## a-HfO2 (6.7 OH/nm²), surface Hf atom (bonded to 6 O; 1.7 Å below the adsorbate-free surface's top heavy atom; one of 3 alike) beside reacted SiH2 (turned into H3OSi (with OH from the slab, on O)), 0.84 nm⁻² coverage
r²SCAN ΔSCF on r²SCAN+rVV10 geometries results
remark: its lab check passed, but had no case like this; one small patch, and a learned potential made the glass; its calibration, in a metal, may not carry over; other products may be lower; less sure, as electrons probably drifted into a level that the hole pulls down; less sure for a transition metal in a compound
E_B(Hf 4f7/2) (adsorbate-free surface E_vac = 0, calibrated to one experimental line): 19.89 eV